Compound; Symmetry; Functional; Remark; Electron effective mass m* [m_0]
Ba2HfSe4; I4/mmm; r2SCAN; doubtful; 0.24
monoclinic Ag1 Cd1 Cu1 I4; C2; PBEsol; -; 0.21